Calculated properties

cubic MgZnAl4O8 (space group #216) ((001) in-plane biaxial strain of +0.75%) was studied in WC, where its calculated direct band gap equals 4.242 eV.
Within MACE-MPA-0+D3(BJ) (machine-learned potential), trigonal B6As5N (space group #157) (remark: without LO-TO splitting) is found to have a highest-frequency Γ mode without LO–TO splitting of 619 1/cm.
Within PBE, monoclinic VNb2TaO8 (space group #10) (uniaxially strained by +2% along [100]) is found to have a V/N of 11.6 Å³ per atom.
Within PBE, orthorhombic Ga3AlSb2As2 (space group #25) is found to have a calculated E_gap of 0.18 eV.
rhombohedral In2Ga3PSb4 (space group #160) ((10-10) in-plane biaxial strain of -2%) was studied in PBE, where its lattice parameter along the a axis equals 4.451 Å, its c lattice constant equals 53.27 Å, its theoretical density equals 5.311 g/cm³, its ⟨d_NN⟩ equals 2.617 Å, its minimum first-shell distance around P equals 2.367 Å and its largest P–ligand distance in the first coordination shell equals 2.662 Å.
Within PET-OMat-S (machine-learned potential), monoclinic TiNbN2 (space group #10) is found to have a V/N of 10.3 Å³ per atom.
CdZn3O4 (space group Cm) (+2.25% biaxial strain in the (001) plane, other dimensions held) was studied in PBE (remark: doubtful), where its strain-induced change in total energy equals 9.981 meV atom⁻¹.
Within r²SCAN+D4, orthorhombic Na9Ga4 (space group #63) (ε_biax = +3% in the (001) plane, all other strains zero) (remark: doubtful) is found to have an average DOS within approximately ±0.4 eV of the Fermi level of 0.361 states/eV per atom.
tetragonal SiO2 (space group #141) was studied in SevenNet-l3i5 (machine-learned potential), where its total-energy difference E − E_I-42d equals 277.5 meV atom⁻¹.
Within PBEsol, cubic MnGa4 (space group #229) (ε_biax = +2.4% in the (001) plane, all other strains zero) is found to have a net spin moment of 0.00 Bohr magnetons per atom.
Within PW91, orthorhombic ZrSiO4 (space group #65) is found to have a calculated E_gap of 1.50 eV. When ZrSiO4 (phase not stated) is measured, the band gap is 6.5 eV (approximate).
CoVO4 (space group Cmmm) was studied in MACE-MPA-0 (machine-learned potential), where its arithmetic mean of the Voigt and Reuss shear moduli equals 62.60 GPa, its isotropic Young's modulus in the Voigt–Reuss–Hill (VRH) scheme equals 157.9 GPa, its Voigt-Reuss-Hill Poisson ratio ν_VRH equals 0.261, its v_L (polycrystal) equals 6.434 km s⁻¹, its transverse sound velocity v_t of the polycrystalline aggregate equals 3.659 km s⁻¹ and its elastic Debye temperature θ_D equals 556.7 K.
A sheet of GaSbSe2Te (+3% biaxial strain in its plane) was studied in PBEsol (remark: doubtful), where its EA equals 5.30 eV.
orthorhombic Al3P2As (space group #44) was studied in PBE, where its V/N equals 21.8 Å³ per atom.
Within SevenNet-0+D3(BJ) (machine-learned potential), monoclinic InGa3O6 (space group #7) is found to have an enthalpy of formation of -1.82 eV atom⁻¹.
Within PBE, monoclinic Zr3Si3N8 (space group #6) is found to have a V/N of 13.6 Å³ per atom.